Computed values

SiO$_{2}$(101) (α-cristobalite, 4.9 single silanols/nm²), band of the C-C stretch of CH3 bonded to C (the 3rd highest in wavenumber of 3 such; 2 modes per cell) at the reacting site after the step O-H* + Mo(NtBu)2(NMe2)2 → O-Mo(NtBu)2(NMe2)* + HNMe2, 1.6 nm² supercell by rev-vdW-DF2 (remark: not checked against measurements; the product may have lower forms) → IR intensity per cell with the field normal to the surface 0.4 km/mol